At the r2SCAN+U and HSE06 level, NiFe$_2$(PO$_4$)$_2$ in P2$_1$/c shows an optical permittivity ε$_{opt}$ of 3.06, a lattice contribution to the static dielectric constant of 3.88, a refractive index of 1.75, a Δn of 0.081, an optical reflectivity at photon energies below E$_g$ of 0.074 and an α$_e$ of 14.4 Å³ per formula unit.

According to HSE, cupric molybdate-III has an optical permittivity ε$_{opt}$ of 5.26, a refractive index of 2.29, a Δn of 0.283, an optical reflectivity at photon energies below E$_g$ of 0.154 and an α$_e$ of 9.35 Å³ per formula unit.